Simulation summary

- CGe2Si(11-20) (P3m1), d_slab = 5.4 Å: RPBE (remark: doubtful: it includes the strain energy of another functional's geometry) surface energy 0.70 J/m2
- ordered ZrPCl0.5Br0.5, nanosheet, in-plane strain ε_xx = ε_yy = -2%: DFT-PBEsol calculated gap between filled and empty levels 0.000 eV